First-principles data

## PtIn5 [P21/m]
DFT-PBEsol results
V/N: 23.0 Å3/atom

## Ba2CdAsBi [Cmc21]
DFT-r2SCAN results
V/N: 36.4 Å3/atom

## Ra2ZnTeO6 [Fm-3m], Sb substituting for Zn, 1 in 4
DFT-r2SCAN results
ΔE_sub: 1.66 eV

## SrBeAsH [P4/nmm], neutral O interstitial, 32-atom cell, from the pure elements
PBEsol+D3(BJ) results
remark: doubtful: it includes the strain energy of another functional's geometry
formation energy: -3.66 eV

## Zn2Ge3O8 [C2/m], (100) surface, 4.8 Å film
DFT (LDA) results
E_vac − E_VBM: 6.67 eV

## V4NiGa(010) surface [Cmmm], 12.4 Å film
DFT (LDA) results
remark: doubtful: it includes the strain energy of another functional's geometry
specific surface energy: 3.72 J/m²

## AcZnAsO(100) surface [P4/nmm], 8.3 Å film
HSEsol results
E_vac − E_VBM: 3.98 eV

## Ta5VMo4 [P4/mmm]
MACE-MPA-0 (machine-learned potential) results
V/N: 16.7 Å3/atom

## Sc2Ge2Te5 [R3m], neutral Ge vacancy (site 2 of 2), 36-atom cell, from the pure elements
r2SCAN+rVV10 results
formation energy: 0.37 eV

## TaW3Mo3N7 [Cm], neutral W vacancy (site 1 of 3), 42-atom cell
DFT-r2SCAN results
average nearest-neighbor outward relaxation at the defect site: 0.069 angstrom
largest displacement of a host atom: 0.119 angstrom

## SrSnO3 [Imma]
HISS+SOC results
calculated width of the largest electronic gap close to EF: 4.826 eV
calculated HOMO-LUMO gap: 4.826 eV
expt.: SrSnO3 (Pnma): band gap = 3.93 eV

## CaYPd4Ga2 [P-6m2], neutral antisite Y on the Ga sublattice, 32-atom cell
MN12-SX results
density of states N(E) averaged over approximately EF ± 0.4 eV: 0.393 states/eV per atom

## Rh2NiInB [P4/mmm], neutral antisite In on the Rh sublattice, 30-atom cell, from the pure elements
TM results
remark: doubtful: it includes the strain energy of another functional's geometry
formation energy: 2.82 eV

## Hf3Ti2Se10 [P-3m1]
SCAN+rVV10 results
calculated HOMO-LUMO gap: 0.180 eV

## Ru3RhPt2(11-20) surface [P3m1], 8.1 Å film
MVS results
electron work function: 4.64 eV

## CuClI [P-1], (100) surface, 8.1 Å film
DFT-HSE06 results
electron work function: 6.71 eV

## CaMgF4, slab cut parallel to the (001) plane, about 8 Å thick (on the ordered crystal's own axes), with Cl for the outermost F
DFT-r2SCAN results
E_vac − E_VBM: 7.68 eV

## MoGe [P213]
LAK results
calculated VBM–CBM gap: 0.00 eV

## TaCo2P2 [P-3m1], Te at the P position, 1 in 12
DFT-r2SCAN results
unit-cell parameter a: 3.627 angstrom
c-axis length: 5.871 angstrom
average bond length at the dopant site (4 nearest neighbors): 2.382 angstrom
ΔV/V (per-atom volumes): 3.260 %

## Cu2HgSnTe4 [I-42m], B at the Cu position, 1 in 8
SevenNet-l3i5 (machine-learned potential) results
ΔE_sub: 1.83 eV

## Sn2Pb3HgSe6 [C2/m]
BEEF-vdW results
remark: doubtful: it includes the strain energy of another functional's geometry
E_form: -0.42 eV per atom

## SrScAs [P4/nmm], neutral antisite Sc on the As sublattice, 48-atom cell
DFT-HSE06 results
density of states N(E) averaged over approximately EF ± 0.4 eV: 0.636 states/eV per atom

## γ-InSe [R3m], sheet, 2 layers
HSE06+D3 results
energy of cleavage: 0.19 J/m²

## GaBAl3N5 [Cm]
DFT-r2SCAN results
remark: doubtful
hole effective mass mh* harmonically averaged over directions: 0.814 m_0